Simulation summary

formula; space group; case; functional; remark; result
GeSiTe3; No. 162; -; r²SCAN+rVV10; -; "ρ 5.54 g/cc; energy above the lowest-energy combination of other phases 10 meV per atom; cohesive energy Ec 3.34 eV/atom; D(EF) 0.46 per eV per atom"
trigonal LN; -; temperature: 300, grain: 50, mass of: Li, mass: 1.0; Boltzmann equation in r²SCAN, with Li's mass set to 1; -; "share of κ_lat due to interband phonon tunnelling at 300 K (r2SCAN, Boltzmann equation, mass substitution on one element) 4.94 %; Γ_4ph/Γ_total of heat-carrying phonons at 300 K (r2SCAN, BTE, mass of one element changed) 5.7 %; mean free path Λ50 at which the normalized cumulative κ_lat reaches 0.5 (r²SCAN BTE, one element's mass modified, T = 300 K) 30.3 nm; κph,a (300 K, r2SCAN BTE, modified mass for one atomic species) 7.56 W m⁻¹ K⁻¹; b-axis lattice thermal conductivity at 300 K (BTE, r2SCAN) with the atomic mass of one element changed 7.56 W m⁻¹ K⁻¹; lattice thermal conductivity along the c axis at 300 K (BTE, r2SCAN, one element's mass modified) 8.66 W m⁻¹ K⁻¹"
AgGaSTe; No. 9; -; r²SCAN; -; "κ_lat along the a axis at 300 K from the phonon Boltzmann equation in r2SCAN 0.99 W m⁻¹ K⁻¹; b-axis lattice thermal conductivity at 300 K from the Boltzmann transport equation with r2SCAN 0.95 W m⁻¹ K⁻¹; c-axis phonon thermal conductivity κph at T = 300 K (Boltzmann transport equation, r²SCAN meta-GGA) 1.21 W m⁻¹ K⁻¹; thermal-conductivity-weighted median phonon mean free path at 300 K from r2SCAN BTE calculations 35.1 nm; κL (avg., isotopically pure, 300 K, r2SCAN-BTE) 1.02 W m⁻¹ K⁻¹; relative weight of four-phonon processes in the scattering of heat-conducting phonons at 300 K (r2SCAN Boltzmann transport) 21.0 %"
holmium aluminate perovskite; -; -; r²SCAN; 4f moments left out; magnetization M 0.0 μB per atom
As3Ga5Te3; No. 25; -; HSE06; -; calculated direct band gap 0.36 eV
S2SbSc4; No. 63; -; r²SCAN; -; "G 48 GPa; modulus of elasticity 122 GPa"
BiFeMnO6Sr; No. 146; -; r²SCAN+U, with PBEsol+U's ε∞; -; εs 47
O2PbSr; No. 14; -; r²SCAN; -; E_form -2.1 eV/atom
Te4Ti5; No. 87; -; PBEsol; -; magnetization M 0.0 μB per atom
AgSnTe2; No. 123; -; r²SCAN, from the Fermi surface; -; mean plasma energy ħω_p 4.89 eV
Ti2GaC MAX phase; P63/mmc; -; r²SCAN, intrinsic part, bands filled at 300 K; -; "σSH (r2SCAN, spin ∥ spin current) 103 ħ/e S/cm; spin Hall conductivity (r2SCAN) -154 ħ/e S/cm"
GaPSZn; No. 160; -; r²SCAN; -; E_form -0.7 eV/atom
LiSc2Mg8; C2/m; -; r²SCAN; -; phonon-limited resistivity along the most conductive direction at 300 K 21.56 μΩ-cm
NbO4Pu; No. 15; -; HSE06; -; calculated energy band gap 2.6 eV
strontium zinc oxide (SrZnO2); No. 62; -; r²SCAN, of the electrons alone, at long wavelengths; -; "refraction index 1.969; optical birefringence 0.049"
LiAlSe2; Pna21; -; strained cells' levels (r²SCAN, without spin-orbit coupling); -; CBM deformation potential E_def 2.9 eV
CGeMn3; No. 221; -; r²SCAN; -; "ρ 6.48 g/cc; energy above the lowest-energy combination of other phases 53 meV per atom; cohesive energy Ec 4.33 eV/atom; D(EF) 0.67 per eV per atom"
InScTe3; No. 36; -; G0W0@r²SCAN; -; calculated Eg,dir − Eg (G0W0, no excitonic effects) 0.09 eV
Ca4Cu3Mn2O4S4; Ibam; -; r²SCAN; -; "G 56 GPa; modulus of elasticity 142 GPa"
(101) Ca2Ni3Si5 surface; No. 72; without spin polarization; r²SCAN; -; γ_surf 1.3 J m-2
Al2Fe2O9Sb2; No. 55; -; r²SCAN+U; -; magnetization M 0.0 μB per atom
CuF6Pt; No. 2; temperature: 300; Boltzmann equation in the hybrid HSE06; -; "mode-averaged phonon linewidth normalized by frequency at 300 K with the HSE06 hybrid functional 4.6 %; ratio of coherences' conductivity κC to total lattice thermal conductivity at 300 K (Boltzmann equation, HSE06) 10.75 %"
Y5GaTe4; I4/m; -; r²SCAN+rVV10; -; bulk modulus B 64 GPa
barium ditelluride (BaTe2); No. 140; -; r²SCAN; -; "κ_lat along the a axis at 300 K from the phonon Boltzmann equation in r2SCAN 1.43 W m⁻¹ K⁻¹; b-axis lattice thermal conductivity at 300 K from the Boltzmann transport equation with r2SCAN 1.43 W m⁻¹ K⁻¹; c-axis phonon thermal conductivity κph at T = 300 K (Boltzmann transport equation, r²SCAN meta-GGA) 1.40 W m⁻¹ K⁻¹; thermal-conductivity-weighted median phonon mean free path at 300 K from r2SCAN BTE calculations 9.4 nm; κL (avg., isotopically pure, 300 K, r2SCAN-BTE) 1.43 W m⁻¹ K⁻¹; relative weight of four-phonon processes in the scattering of heat-conducting phonons at 300 K (r2SCAN Boltzmann transport) 9.0 %"